Crystal	Method	Remark	Result
reaction Ni(CH3N(CH3)CH2CHN(CH3)CH3)* → Ni* + CH3N(CH3)CH2CHN(CH3)CH3* on Ni-terminated δ-Ni2Si(100) (axes b < a < c)	harmonic transition-state theory on optB88-vdW//rev-vdW-DF2	the same calculation in rev-vdW-DF2 missed its lab check on barriers	lg(k$_{fwd}$/s⁻¹) at 200 °C 6.0; lg(k$_{fwd}$/s⁻¹) at 300 °C 7.3; lg(k$_{fwd}$/s⁻¹) at 400 °C 8.2; log10 of the backward rate constant in site⁻¹ s⁻¹ at 300 °C and unit coverages 8.3
reaction Ir(CH$_{2}$CHCHCH$_{2}$)* + O* → Ir(CH$_{2}$CHCCH$_{2}$)* + OH* on the Ir(211) surface	harmonic transition-state theory on RPBE//rev-vdW-DF2	-	log10 k$_{fwd}$ (s⁻¹ per site, unit coverages) at 200 °C -5.5; log10 k$_{fwd}$ (s⁻¹ per site, unit coverages) at 300 °C -2.3; log10 k$_{fwd}$ (s⁻¹ per site, unit coverages) at 400 °C 0.0; log10 of the backward rate constant in site⁻¹ s⁻¹ at 300 °C and unit coverages 2.8